NbC (P-6m2) by r2SCAN meta-GGA → magnetic moment 0.29 μB per atom
Ni11Au6Si (P-3) by r2SCAN meta-GGA → volume 13.1 Å³ per atom
MgZr3Bi2 (P-4m2) by r2SCAN+rVV10 → density 8.45 g/cm³, energy above competing phases 144 meV/atom, cohesive energy 4.44 eV/atom, states at Fermi level 0.75 per eV per atom
Cs7SbTe2 (P2/m, no. 10) by r2SCAN+rVV10 → volume 53.7 Å³ per atom
As9In5Pr12 (P31m, no. 157) by HSE06 hybrid DFT (remark: 4f levels left out) → calculated band gap 0.00 eV
θ-Al2Cu (101) surface by DFT (PBEsol) → surface energy 1.32 J/m²
Ca2O9Sc5 (C2/m, no. 12) by r2SCAN meta-GGA → density 3.96 g/cm³, energy above competing phases 5 meV/atom, cohesive energy 6.74 eV/atom, states at Fermi level 0.08 per eV per atom
K2(HCO3)F·H2O (P21/m, no. 11) by r2SCAN+rVV10 → density 2.16 g/cm³, energy above competing phases -4 meV/atom, cohesive energy 4.37 eV/atom